With hybrid DFT (HSE06), we obtain for the O self-interstitial in Ruddlesden-Popper HfSr2O4 (remark: further charges may be stable; The perfect crystal gains by a distortion that a defect or a carrier set off in another calculation, so it is probably unstable at 0 K, and these numbers are for the undistorted form) a (0/2-) transition level above the valence band of 2.42 eV and a (0/2-) transition level below the conduction band of 2.85 eV. With r2SCAN+rVV10, we obtain for triclinic C20H12Cd3N14S6 (P-1) a monolayer thickness excluding van der Waals radii of 4.65 Å, a stacking period per layer in the parent crystal of 5.42 Å and a minimum interatomic separation between neighbouring layers of 2.72 Å. With hybrid DFT (HSE06), we obtain for a C-for-P substitution in monoclinic Be2Si2As3P (C2) a (0/-) acceptor level above the valence band of 0.05 eV and a (0/-) acceptor level below the conduction band of 1.56 eV. With r2SCAN+U on a learned potential's paths, we obtain for Rb migration by the vacancy mechanism in Rb2NiF6 (Fm-3m) (charge: 1, path: the easiest) an activation barrier for hopping of 1.07 eV. With hybrid DFT (HSE06), we obtain for the (100) cubic TiBaO3 surface (terminated by BaO over TiO2, from the bulk band edges) a conduction band minimum below the vacuum level of 0.37 eV. As measured, TiBaO3 (phase not stated) has an electron affinity of 3.82 eV (conduction band minimum relative to vacuum). Calculations on the (011) triclinic Gd3BO3S3 surface (P-1) (terminated by S over O) with DFT (r2SCAN) yield an outward displacement of the outermost S atoms relative to the slab centre of -0.07 Å. With DFT (r2SCAN), we obtain for the (001) monoclinic La-Mg-Pt-Zn compound La2MgPt2Zn3 surface (Cm) (terminated by a half-occupied layer of Zn over LaPt and, on the other side, terminated by a half-occupied layer of Zn over Mg) a surface energy averaged over both terminations of 1.09 J/m^2 and a tensile surface stress averaged over both faces and all in-plane directions of 0.7 N/m. With hybrid DFT (HSE06), we obtain for the (110) monoclinic GaAgTeSe surface (Cc) (terminated by Se over Ga, from the bulk band edges) a VBM depth below vacuum of 5.83 eV. Calculations on the (110) tetragonal In2CdSiAs4 surface (I-42m) (terminated by CdSiAs2 over As, from the bulk band edges) with hybrid DFT (HSE06) yield a VBM depth below vacuum of 5.46 eV. Calculations on the (100) orthorhombic La-Ni-Zn compound La3Ni3Zn surface (Cmcm) (terminated by La3Ni3Zn over La3Ni3Zn) with DFT (r2SCAN) yield a γ_surf of 1.07 J/m^2. With DFT (r2SCAN), we obtain for the (10-11) surface of hexagonal silver fluoride (Ag3F4) (P63/m) (terminated by AgF2 over Ag) an outward displacement of the outermost Ag atoms relative to the slab centre of -0.41 Å. Calculations on the (10-10) surface of hexagonal manganese niobium sulfide (MnNb3S6) (P6322) (terminated by a half-occupied layer of Nb2S4 over MnNb2S4) with DFT (r2SCAN) yield a workfunction of 4.47 eV.